Simulation summary

ωB97X-D3(BJ) run on gaseous Ta(NMe2)5⁻, doublet, anion of: pentakis(dimethylamido)tantalum (PDMAT) (remark: the ion is at best metastable) finished: charge on the Ta atom from Hirshfeld population analysis (HPA) = 0.64 e, minimum Hirshfeld charge of any NMe2 ligand = -0.35 e, highest Hirshfeld charge on an NMe2 ligand = -0.30 e, Hirshfeld spin population ρ_spin(Ta) = 0.75, min. Hirshfeld spin pop., single NMe2 ligand = 0.02, highest Hirshfeld spin population ρ_spin on a single NMe₂ ligand = 0.08
ωB97X-D3(BJ) run on gaseous VI3, name: vanadium triiodide finished: charge on the V atom from Hirshfeld population analysis (HPA) = 0.27 e, partial charge per I atom (Hirshfeld) = -0.10 e, Hirshfeld spin population ρ_spin(V) = 2.00, Hirshfeld atomic spin population of each I = 0.01
HSE06 ΔSCF on r2SCAN+rVV10 geometries run on Ge(100)-p(2×2) (clean, buckled dimers), C atom (bonded to 2 H, C and S) of intact adsorbed EtSH, coverage 0.78 per nm² (remark: its lab check passed, but had no case like this; less sure, as electrons probably drifted into a level that the hole pulls down) finished: C 1s BE (vs. E_vac of the adsorbate-free surface, one-point calibration to experiment) = 290.58 eV
r²SCAN run on ZnO (wurtzite), Be content 4.17% of cation sites, stress-free, one quasi-random Zn46Be2O48 cell, single domain (remark: not checked against measurements) finished: e33 = 1.24 C/m², e31 = -0.63 C/m², e15 = -0.49 C/m², effective thin-film piezoelectric coefficient e31,f = -1.24 C/m²
CCSD(T)//PBE0-D3(BJ) run on the gas-phase reaction ZrF4 + H2S → ZrF3(SH) + HF (remark: not checked against measurements; the saddle lies below the separated products; the barrier from the reactants' complex may be much higher) finished: apparent enthalpy barrier of the single step at 298 K, relative to infinitely separated reactants = 55.4 kJ mol⁻¹
r2SCAN+rVV10 run on AlN(10-10), with one F on each top Al and one H on each top N, after adsorbing 4.3 HF per nm², 0.93 nm² cell (remark: a rebuilt layer, which a real surface needn't reach; from a provisional projection) finished: average ICOHP of uncleaved aluminum–nitrogen back bonds before the surface is modified (raised surface Al with 2 added F attached) = -5.49 eV, post-modification average ICOHP of the intact back-bonds to N from a raised surface Al coordinated to 2 added F = -4.21 eV
r2SCAN ΔSCF on r2SCAN+rVV10 geometries run on (2×2)-O/Ru(0001) (0.25 ML, hcp hollow), Si atom (bonded to 3 C and Cl) of intact adsorbed SiMe3Cl, coverage 0.99 per nm² (remark: not checked against measurements; at best metastable, as a reacted form is lower) finished: Si 2p3/2 core-electron binding energy shift (ΔCEBE) from Si attached to 3 C and one Cl in an isolated Si(CH3)3Cl molecule after adding the work function of the surface without adsorbate = -0.49 eV, initial-state part of the Si 2p3/2 shift (relative to Si bonded to 3 C and Cl in gaseous SiMe3Cl, after adding the adsorbate-free surface's work function) = 1.28 eV, final-state (screening) part of the Si 2p3/2 shift (relative to Si bonded to 3 C and Cl in gaseous SiMe3Cl, after adding the adsorbate-free surface's work function) = -1.77 eV
LDA run on Ruddlesden-Popper form of Sr2HfO4, (001) film at +2% biaxial strain, space group P42/ncm, the ideal Ruddlesden-Popper cell's axes a ≤ b (remark: the same calculation in r2SCAN+rVV10 missed its lab check; r2SCAN+rVV10 missed a lab check of how strain shifts anatase's soft mode) finished: polar soft-mode frequency ω_SM along a = 168 cm⁻¹, frequency of the soft mode polarized along b = 168 cm⁻¹, polar soft-mode frequency ω_SM along c = 159 cm⁻¹, relative contribution of the soft mode to the lattice dielectric constant along a = 0.33, ratio of the soft-mode dielectric strength to the ionic permittivity along b = 0.33, soft-mode fraction of the ionic dielectric constant along c = 0.25
r2SCAN+rVV10//rev-vdW-DF2 run on dissociation of adsorbed IrF5 into adsorbed IrF4 and F on Ir(111) (remark: the same calculation in rev-vdW-DF2 missed its lab check; further bonds break past the saddle) finished: E_a from the adsorbed reactant = 0.50 eV
HSE06 on r2SCAN geometries run on melt-quenched amorphous InGaZnO4 (quench rate 270 K/ps), O atom (of a hydroxyl; neighbours Zn at 1.95 Å (which has 4 O), Zn at 2.11 Å (5 O), In at 2.35 Å (5 O); H at 0.972 Å; 0.97 Å from the defect) at interstitial H (charge -1; as a hydroxyl; nearest metals Zn at 2.4 Å, Zn at 2.5 Å, In at 2.7 Å, In at 2.8 Å and Ga at 3.2 Å) (remark: such values missed their lab check; a learned potential made the glass; metals trap two of the electrons, and in HSE06 such forms are almost never as stable as charge +1) finished: electric quadrupole coupling constant C_Q of the O-17 nucleus = -5.91 MHz, EFG tensor asymmetry = 0.30
GGA-PBEsol run on NiAl [Pm-3m], [011]-oriented step edge on the aluminum-terminated (100) face, unreconstructed, one layer high, from the vicinal (3 -1 1) surface with terraces 6.1 Å wide, third lowest-energy edge termination in PBEsol at midway chemical potentials, whose least coordinated atom is Al with 4 neighbours, with 1 more Al atom per period than the crystal and its terraces would have, for the Al atom with 13 neighbours within 2.98 Å finished: displacement Δz from the ideal bulk site along the outward normal of the vicinal surface = 0.01 angstrom, mean bond strain with respect to the bulk crystal = 0.0 %
r²SCAN run on gallium zinc oxide (amorphous, 1 Ga per 5 Zn), O atom (bonded to 3 Zn; 2.86 Å from the defect) at an O vacancy holding one H (charge +1; as H on metal; the missing O was bonded to 4 Zn; nearest metals Zn at 1.7 Å, Zn at 2.1 Å, Zn at 2.8 Å, Zn at 3.2 Å and Zn at 3.6 Å) (remark: such values missed their lab check; a learned potential made the glass; includes a lasting rearrangement of the glass) finished: electric quadrupole coupling constant C_Q of the O-17 nucleus = 4.80 MHz, EFG tensor asymmetry = 0.39
GGA-PBEsol run on polar o-ZrO2 with 6.25% of the cations replaced by Er and 1.56% of the O sites left vacant as compensation, (001) film at +2% biaxial strain, one quasi-random Zr30Er2O63 cell (remark: not checked against measurements) finished: mean static relative permittivity at constant strain = 28.9, out-of-plane static relative permittivity of the film, strain-clamped = 30.4, mean optical dielectric constant = 5.42, static dielectric constant for E ∥ a (long axis), clamped cell = 23.7, ε_b at fixed strain (static) = 32.6, polar-axis (c) static dielectric constant, strain-clamped = 30.4
r2SCAN+rVV10 run on Ga dangling bond back-bonded to three N atoms near the Al2O3/Al0.25Ga0.75N(0001) interface, 0.9 Å into the Al0.25Ga0.75N from interface 1, the Ga face, (0001), of Al0.25Ga0.75N against Al2O3, total charge 0, reaction: Ga-H + HF → Ga-F + H2 (remark: one path at one site in one model; an end point may not be fully relaxed; the products have a lower arrangement; not checked against measurements) finished: reverse activation energy = 0.83 eV, reaction energy = -0.58 eV
r2SCAN+rVV10 run on borophosphosilicate glass with three B and two P to 14 Si (modelled as Si28B6P4O75), one Cl2 molecule, at one cell's lowest site, centred 2.87 Å from the nearest atom of the undisturbed glass, closest contact Cl to O 2.40 Å, at rest (remark: the glass is a bond-switching model) finished: highest harmonic normal-mode frequency of the gas species with the glass network fixed = 490 cm⁻¹, ω_harm of the guest (2nd highest mode, fixed host) = 170 cm⁻¹, 3rd highest guest harmonic frequency in the frozen-host approximation = 150 cm⁻¹, 4th highest harmonic frequency of the guest (host atoms fixed) = 130 cm⁻¹, 5th highest harmonic frequency of the guest (host atoms fixed) = 110 cm⁻¹, 6th highest harmonic frequency of the guest (host atoms fixed) = 100 cm⁻¹
rev-vdW-DF2//r2SCAN+rVV10 run on GeCl4 adsorbed on bare Si(100), with buckled dimers (p(2×2)), coverage 0.85 per nm², intact (remark: the same calculation in r2SCAN+rVV10 missed its lab check; at best metastable, as a reacted form is lower in r2SCAN+rVV10) finished: energy of adsorption, negative when adsorption is favorable = -0.47 eV
r²SCAN run on cation-codoped polar orthorhombic ZrO2 containing Gd (12.5% of cation sites) and Ta (12.5% of cation sites), stress-free, one quasi-random Zr24Gd4Ta4O64 cell, single domain, axis 1 the long one and 3 along the polarization as counted from fluorite (remark: not checked against measurements; uncertain, as one strain is very soft) finished: d33 = -3.8 pm/V, d31 = -10.2 pm/V, d32 = -2.6 pm/V, d15 = -7.0 pm/V, d24 = 9.8 pm/V
r2SCAN-D4/SMD//B3LYP-D4 run on reaction H2O + GeHF2(SiH3) → GeHF2(OH) + SiH4 in aqueous solution, undissociated molecules at 1 mol/L in pure water, no explicit solvent (remark: checked against only a few measurements) finished: Gibbs free energy of reaction at 25 °C = -32.7 kJ mol⁻¹
RPBE-D3//r2SCAN+rVV10 run on Al(NEt2)3 adsorbed on α-cristobalite SiO2(101) with 4.9 single silanols per nm², coverage 0.61 per nm², intact (remark: the same calculation in r2SCAN+rVV10 missed its lab check; counts from the monomer, though the vapour can be largely dimers; at best metastable, as a reacted form is lower in r2SCAN+rVV10) finished: energy of adsorption, negative when adsorption is favorable = -1.25 eV
LC-ωPBE-D3(BJ)/SMD//B3LYP-D4 run on aqueous-phase silicon–oxygen bond scission by F⁻ in silicon oxynitride modeled as the Si(OSiH3)2(NH2)-OSiH3 cluster, 3 further explicit waters, etchant at 1 mol/L, associative path (remark: this method missed its lab check; the change with temperature is unreliable) finished: log10 of the Eyring rate constant per bond (s⁻¹) at 80 °C and 1 M etchant = -1.1
GGA-PBEsol run on Ag/ZrN(100) (single adatom, bare surface), unreacted with the surface (remark: the same calculation in r2SCAN+rVV10 missed its lab check) finished: adatom adsorption energy vs. free atom, sign chosen so that positive means bound = 1.94 eV
HSEsol run on HfSiO4 [I4_1/amd], Ge substitutional on Hf, in its lowest form at each charge (remark: not checked against measurements) finished: trap level E_t − E_v (0/-2) = 4.13 eV, pressure dependence of the (0/-2) level above E_V, d(E_T − E_V)/dP = 61 meV/GPa, pressure coefficient of E_C − ε(0/-2) = -39 meV/GPa
RPBE//rev-vdW-DF2 run on NHNH on Rh(111) (remark: the same calculation in rev-vdW-DF2 missed its lab check on binding energies) finished: harmonic-oscillator adsorption free energy at 10 Pa, 200 °C = 0.19 eV, harmonic-oscillator adsorption free energy at 10 Pa, 300 °C = 0.45 eV, harmonic-oscillator adsorption free energy at 10 Pa, 400 °C = 0.70 eV
HISS run on monoclinic HfO2 [P2_1/c], Mn substitutional on Hf, net spin 3 μB at charge 0 and 4 μB at charge -1 (remark: such values missed their lab check) finished: emission FWHM at 0 K for electron capture in charge state 0 = 0.63 eV
r2SCAN+rVV10 with PBEsol's Born charges and ε∞ run on rutile-structured TiO2 with 2 yttrium substituted for titanium and 1 missing oxygen atom per 8 formula units, lowest arrangement found, (101) film clamped to the lattice of SnO2, space group P1, the ideal rutile cell's axes, single domain at 0 K and fixed strain (remark: this method missed its lab check; r2SCAN+rVV10 missed a lab check of how strain shifts anatase's soft mode; undoped rutile TiO2 comes out much too soft) finished: out-of-plane induced polarization at 1 MV/cm (softer sense) = 3.42 μC cm⁻², volumetric energy storage density (ESD) at 1 MV/cm across the film thickness in the softer bias polarity = 1.70 J/cm³
HSE run on Ga [Cmcm], r2SCAN structure, axes a < c < b (remark: the lattice has imaginary phonons at 295 K in one or more functionals) finished: G/A (ballistic) across (111) = 1.09 ×10¹⁵ S/m²
ωB97M-V//ωB97X-D3(BJ) run on gas-phase dissociation AlH2(OEt)⁺ → AlH(OEt)⁺ + H (remark: not checked against measurements) finished: E_diss at 0 K = 0.70 eV
HISS run on interstitial O in a non-crystalline In-Ga-Zn mixed oxide (In:Ga:Zn = 3:2:1 by moles of metal), at a site where it rests at charge 0 as a peroxide ion, with O bonded to In at 2.12 Å, In at 2.18 Å, and O bonded to In at 2.19 Å, In at 2.25 Å (remark: a learned potential made the glass; not checked against measurements, and a related check on crystals missed; one site in one model) finished: trap depth E_c − E_t (0/-2) = 1.04 eV, trap level E_t − E_v (0/-2) = 2.28 eV
r2SCAN on HSE06 geometries run on cubic diamond (C), substitutional Cu atom, charge -1, spin 1, about C2v symmetry, nucleus: Cu with 8 C at 1.76 to 2.49 Å, part of the defect and with the most spin (remark: not checked against measurements) finished: ⁶³Cu quadrupole coupling constant C_Q = 107 MHz
optB88-vdW//rev-vdW-DF2 run on HBr bound to the (001) face of β-Mo2N terminated by both molybdenum and nitrogen (remark: the same calculation in rev-vdW-DF2 missed its lab check on binding energies; some starts fell apart, so it may be short-lived) finished: harmonic-oscillator adsorption free energy at 10 Pa, 200 °C = 0.46 eV, harmonic-oscillator adsorption free energy at 10 Pa, 300 °C = 0.67 eV, harmonic-oscillator adsorption free energy at 10 Pa, 400 °C = 0.88 eV
TASK run on vacant O site near the boundary between a nitrided SiO2 film and the polar faces of the 4H polytype of SiC, 1.5 Å into the amorphous SiO2 from interface 2, the C face, (000-1), of 4H-SiC against nitrided SiO2, at a site bonded to 2 Si (remark: one site in one model; a metastable level in HSE06; the same calculation in HSE06 missed its lab check) finished: thermodynamic charge-state transition energy (+2/+1) measured from the valence band top of 4H-SiC = 0.41 eV, thermodynamic charge-state transition energy (+1/0) measured from the valence band top of 4H-SiC = 0.32 eV
r2SCAN-D4//ωB97X-D3(BJ) run on CoF⁺ formation from gas-phase CoOF (e⁻ + CoOF → CoF⁺ + O + 2e⁻) (remark: not checked against measurements) finished: E_th (thermochemical, 0 K) = 13.81 eV